DFT results

1. AlBr2 adsorbate on D0₂₃-type ZrAl3(110), Al termination: rev-vdW-DF2 Bader charge on the adsorbate (net) -0.72 e, work function shift on adsorption at 1 adsorbate per 1.47 nm² 0.21 eV, ω_max of the adsorbate (harmonic) 346 cm⁻¹
2. SiCl4 on the Si-terminated tetragonal MoSi2(112) surface at an initial F coverage of 14.5 atoms/nm², lateral cell area: 1.24 nm²: rev-vdW-DF2 (remark: the surface itself rearranges; the layer has a lower arrangement that the search missed; may include a further rebuilding of the surface) Bader charge on the adsorbate (net) 0.05 e, change in work function due to adsorption -0.33 eV, ω_max of the adsorbate (harmonic) 601 cm⁻¹
3. AlEt3 adsorbed on Ge(100)-(2×1), with one OH and one H on each dimer, and every OH on the same side of the row, molecular adsorption, coverage 0.78 nm⁻²: r2SCAN+rVV10 (remark: at best metastable, as a reacted form is lower in r2SCAN+rVV10) Bader charge on the adsorbate (net, positive for electron loss) 0.01 e, shift in the local vacuum level above the surface upon adsorption 0.47 eV
4. SiH3 on Cl/Rh(211) at an Cl precoverage of 5.6 atoms/nm², lateral cell area: 1.07 nm²: rev-vdW-DF2 (remark: an adsorbed state may be short-lived) Bader charge on the adsorbate (net) 0.67 e, change in work function due to adsorption -0.17 eV, ω_max of the adsorbate (harmonic) 1676 cm⁻¹
5. AlH(CH3)2 adsorbed on a NiAl(110) surface terminated by aluminum and nickel and already carrying 3.7 cyclopentadienyl ligands per square nanometer, lateral cell area: 1.64 nm²: rev-vdW-DF2 (remark: the layer rearranges into a higher form than its reference, and a lower one may exist) Bader charge on the adsorbate (net) 0.15 e, change in work function due to adsorption 0.24 eV, ω_max of the adsorbate (harmonic) 3021 cm⁻¹
6. SiH2I* on Si-terminated Mo3Si(110) precovered with 8.9 Si*/nm², lateral cell area: 1.35 nm²: rev-vdW-DF2 Bader charge on the adsorbate (net) -0.32 e, change in work function due to adsorption 0.12 eV, ω_max of the adsorbate (harmonic) 2061 cm⁻¹
7. SiH2I* on CsCl-structured RuSi(110), Ru/Si-terminated, precovered with 14.4 Si nm⁻², lateral cell area: 0.97 nm²: rev-vdW-DF2 (remark: the surface itself rearranges) Bader charge on the adsorbate (net) -0.14 e, change in work function due to adsorption 0.30 eV, ω_max of the adsorbate (harmonic) 2137 cm⁻¹
8. CH3 adsorbed on Al/Sc-terminated Al3Sc(111) precovered with 8.6 Br per nm², 1.16 nm² cell: rev-vdW-DF2 Bader charge on the adsorbate (net) -0.71 e, change in work function due to adsorption -0.09 eV, ω_max of the adsorbate (harmonic) 3059 cm⁻¹
9. MoCp(CO)2(NO) adsorbed on Mo(321) precovered with 10.8 O per nm², lateral cell area: 1.67 nm²: rev-vdW-DF2 Bader charge on the adsorbate (net) -2.67 e, change in work function due to adsorption -0.15 eV, ω_max of the adsorbate (harmonic) 3165 cm⁻¹
10. CH2OH* on Ru(10-15) with C5H5 preadsorbed at 1.8 nm⁻², lateral cell area: 1.69 nm²: rev-vdW-DF2 Bader charge on the adsorbate (net) -0.29 e, change in work function due to adsorption 0.04 eV, ω_max of the adsorbate (harmonic) 3362 cm⁻¹
11. cyclo[CH2CH2CH2CHCH2CH2CHCH] adsorbed on Al/Cu-terminated θ-CuAl2(101): rev-vdW-DF2 Bader charge on the adsorbate (net) -0.68 e, work function shift on adsorption at 1 adsorbate per 1.41 nm² -0.25 eV, ω_max of the adsorbate (harmonic) 3050 cm⁻¹
12. MoO2Cl2 on the fluorinated hexagonal La2O3(0001) surface (F coverage 15.0 per nm²), molecular adsorption, coverage 0.83 nm⁻²: r2SCAN+rVV10 (remark: one of several forms of this termination; the surface is metastable, as it has a lower form) Bader charge on the adsorbate (net, positive for electron loss) 0.03 e, shift in the local vacuum level above the surface upon adsorption 0.09 eV
13. acetylacetone (enol) adsorbed on Si(100)-(2×1), with one Br on each dimer atom, coverage 0.85 per nm², intact: r2SCAN+rVV10 Bader charge on the adsorbate (net, positive for electron loss) 0.01 e, shift in the local vacuum level above the surface upon adsorption -0.19 eV
14. SiH2I2 adsorbed on Si-terminated NiSi2(111) precovered with 6.1 I per nm², 1.15 nm² cell: rev-vdW-DF2 Bader charge on the adsorbate (net) 0.00 e, change in work function due to adsorption -0.15 eV, ω_max of the adsorbate (harmonic) 2186 cm⁻¹
15. W(CO)6 adsorbed on an α-cristobalite SiO2(101) slab carrying 4.9 F per nm², molecular adsorption, coverage 0.61 nm⁻²: r2SCAN+rVV10 Bader charge on the adsorbate (net, positive for electron loss) 0.01 e, shift in the local vacuum level above the surface upon adsorption -0.13 eV
16. WF6 adsorbed on GaN(10-10), with one OH on each top Ga and one H on each top N, coverage 1.01 per nm², intact: r2SCAN+rVV10 (remark: at best metastable, as a reacted form is lower in r2SCAN+rVV10; a bond of the surface opens) Bader charge on the adsorbate (net, positive for electron loss) -0.50 e, shift in the local vacuum level above the surface upon adsorption 1.52 eV